Computed values

When HfNb3CN2 (100) (space group Imm2, #44) (film 11.0 angstroms in thickness) is calculated with r2SCAN meta-GGA, the work function Φ is 3.13 eV. We ran DFT (PBEsol) on Ti2Pt2InBi (110) (space group I-42d, #122) (film 4.4 angstroms in thickness) and found that its work function Φ is 4.20 eV.